DFT results

HSE06 hybrid DFT predicts that Ba2RhO5 (Pnma) has a computed bandgap energy of 1.61 eV.
r2SCAN meta-GGA predicts that Hf3MnRu4 (P4/mmm) has a mean Bader basin volume V_Bader of Hf of 12.6 Å^3, a mean Bader basin volume V_Bader of Mn of 11.4 Å^3 and a mean Bader basin volume V_Bader of Ru of 20.0 Å^3.